SrGaSiH in P3m1, Al substituting for Ga, 1 in 9
functional: TASK
theoretical widest gap near the Fermi level: 1.097 eV
theoretical gap between filled and empty levels: 1.097 eV

FeNaCs2Br6 in I4/mmm, No. 139, neutral sodium self-interstitial, 30-atom cell
functional: HSE
remark: not the ground state
theoretical gap between filled and empty levels: 0.876 eV
net spin moment of the cell: 14 μB
largest spin moment on one atom: 4.114 μB

HgSn3Pb2Te6 in P-1, No. 2
functional: HISS
density of states within about 0.4 eV of the Fermi level: 0.226 states/eV per atom

Au3Pt in Pmm2, No. 25, neutral vacancy on the gold sublattice (site 1 of 3), 32-atom cell
functional: vdW-DF-C09
density of states within about 0.4 eV of the Fermi level: 0.452 states/eV per atom

Ta5VC3 in P3m1
functional: HISS
density of states within about 0.4 eV of the Fermi level: 0.243 states/eV per atom

Zn2HfMg(110) surface in Fm-3m, No. 225, 9.1 Å film
functional: r²SCAN
work function: 4.41 eV

Sc2MgSe(11-20) surface in R-3m, No. 166, 5.4 Å film
functional: HSE
work function: 3.16 eV

PdCa2 in P31m, No. 157, palladium-site zinc (site 2 of 2), 1 in 9
functional: HSE
density of states within about 0.4 eV of the Fermi level: 0.446 states/eV per atom

Sn4AgCo2 in R-3m, No. 166
functional: HSE
theoretical band gap: 0.00 eV

AsTe2 in P-3m1, (0001) surface, 10.9 Å film
functional: HSE
remark: doubtful: it includes the strain energy of another functional's geometry
surface energy: 0.24 J/m²

chalcopyrite SnCdP2 in I-42d, No. 122, cadmium-site calcium, 1 in 8
functional: LDA
remark: doubtful: it includes the strain energy of another functional's geometry
substitution energy: -1.13 eV

NiSi2, film, in (311) orientation,, about 15 Å thick, with Al for the outermost Si
functional: LDA
density of states within about 0.2 eV of the Fermi level: 0.330 states/eV per atom

Al4GaB3N8 in Cm, No. 8, neutral vacancy on the aluminum sublattice (site 1 of 4), 32-atom cell
functional: HSE
remark: doubtful: the cell, or its vacuum, may be too small for this result
mean outward shift of the defect site's first shell of neighbours: 0.357 Å
largest shift of a host atom: 0.705 Å

Ca2Cs2PSb in P4mm, No. 99
functional: r²SCAN
bulk modulus: 20 GPa

Rh5Ge7 in I4mm, No. 107, germanium-site lead (site 1 of 3), 1 in 21
functional: GGA-PBEsol
density of states within about 0.4 eV of the Fermi level: 0.408 states/eV per atom

NbRuSi in P-62m
functional: rSCAN
density of states within about 0.4 eV of the Fermi level: 0.647 states/eV per atom